Within r²SCAN, Sr₂MoO₅ in #1 (remark: signs depend on the cell's orientation) is found to have a piezoelectric constant e21 of 0.00 C/m2, a piezoelectric constant e22 of 0.00 C/m2, a piezoelectric constant e23 of 0.00 C/m2, a piezoelectric constant e24 of 0.00 C/m2, a piezoelectric constant e25 of 0.03 C/m2 and a piezoelectric constant e26 of -0.03 C/m2.

NiAlS₂ in #24 was studied in r2SCAN+U and HSE06 (remark: signs depend on the cell's orientation), where its piezoelectric constant e34 equals 0.03 C/m2 and its piezoelectric constant e36 equals 0.01 C/m2.

Within r²SCAN, BaCaGa4O8 in Imm2 (remark: signs depend on the cell's orientation) is found to have a piezoelectric constant e15 of 0.28 C/m2, a piezoelectric constant e24 of -0.02 C/m2, a piezoelectric constant e31 of 0.12 C/m2, a piezoelectric constant e32 of 0.18 C/m2 and a piezoelectric constant e33 of -1.22 C/m2.

ZnIn₄P₄S in #160 was studied in r2SCAN+rVV10 and r2SCAN (remark: signs depend on the cell's orientation), where its piezoelectric constant e15 equals -0.01 C/m2, its piezoelectric constant e22 equals 0.02 C/m2, its piezoelectric constant e31 equals 0.02 C/m2 and its piezoelectric constant e33 equals 0.09 C/m2.

Within r2SCAN+U and HSE06, Mg₂VWO₆ in #1 (remark: signs depend on the cell's orientation) is found to have a piezoelectric constant e21 of 0.20 C/m2, a piezoelectric constant e22 of -0.42 C/m2, a piezoelectric constant e23 of -0.21 C/m2, a piezoelectric constant e24 of -0.34 C/m2, a piezoelectric constant e25 of -0.11 C/m2 and a piezoelectric constant e26 of 0.08 C/m2.

Within r²SCAN, Ag₂GeO₃ in #19 (remark: signs depend on the cell's orientation) is found to have a piezoelectric constant e14 of 0.01 C/m2, a piezoelectric constant e25 of -0.10 C/m2 and a piezoelectric constant e36 of 0.24 C/m2.

Within r2SCAN+U and HSE06, CrZrTaO₆ in #102 (remark: signs depend on the cell's orientation) is found to have a piezoelectric constant e15 of -0.33 C/m2, a piezoelectric constant e31 of -0.41 C/m2 and a piezoelectric constant e33 of -0.22 C/m2.

Within r2SCAN+rVV10 and r2SCAN, ordered MgTe₀.₅S₀.₅ in #156 (remark: signs depend on the cell's orientation) is found to have a piezoelectric constant e15 of 0.14 C/m2, a piezoelectric constant e22 of -0.12 C/m2, a piezoelectric constant e31 of 0.15 C/m2 and a piezoelectric constant e33 of -0.57 C/m2.

Ca₄Bi₂Te in #122 was studied in r2SCAN+rVV10 and r2SCAN (remark: signs depend on the cell's orientation), where its piezoelectric constant e14 equals 0.20 C/m2 and its piezoelectric constant e36 equals 0.25 C/m2.

NbOF₃ in #19 was studied in r²SCAN (remark: signs depend on the cell's orientation), where its piezoelectric constant e14 equals 0.51 C/m2, its piezoelectric constant e25 equals 0.40 C/m2 and its piezoelectric constant e36 equals 0.41 C/m2.

Mg₂InSbN₄ in #31 was studied in r²SCAN (remark: signs depend on the cell's orientation), where its piezoelectric constant e15 equals 0.40 C/m2, its piezoelectric constant e24 equals 0.36 C/m2, its piezoelectric constant e31 equals 0.52 C/m2, its piezoelectric constant e32 equals 0.60 C/m2 and its piezoelectric constant e33 equals -1.24 C/m2.

TlV₅S₈ in #8 was studied in r2SCAN and PBEsol+U (remark: signs depend on the cell's orientation), where its piezoelectric constant e31 equals 0.11 C/m2, its piezoelectric constant e32 equals 0.02 C/m2, its piezoelectric constant e33 equals -0.10 C/m2 and its piezoelectric constant e35 equals -0.13 C/m2.

ScVCo₂Sb₂ in #31 was studied in r²SCAN (remark: signs depend on the cell's orientation), where its piezoelectric constant e15 equals 1.20 C/m2, its piezoelectric constant e24 equals -0.69 C/m2, its piezoelectric constant e31 equals 1.17 C/m2, its piezoelectric constant e32 equals -0.76 C/m2 and its piezoelectric constant e33 equals 0.31 C/m2.

Within r²SCAN, CsCd(NO₂)₃ in #146 (remark: signs depend on the cell's orientation) is found to have a piezoelectric constant e11 of 0.09 C/m2, a piezoelectric constant e14 of 0.01 C/m2, a piezoelectric constant e15 of -0.01 C/m2, a piezoelectric constant e22 of 0.01 C/m2, a piezoelectric constant e31 of -0.05 C/m2 and a piezoelectric constant e33 of 0.00 C/m2.

Within r²SCAN, TmAl₃(BO₃)₄ in #155 (remark: signs depend on the cell's orientation) is found to have a piezoelectric constant e11 of -0.90 C/m2 and a piezoelectric constant e14 of 0.32 C/m2.

Within r2SCAN+rVV10 and r2SCAN, YBiTe₃ in #160 (remark: signs depend on the cell's orientation) is found to have a piezoelectric constant e15 of 0.37 C/m2, a piezoelectric constant e22 of 0.53 C/m2, a piezoelectric constant e31 of 0.48 C/m2 and a piezoelectric constant e33 of 0.89 C/m2.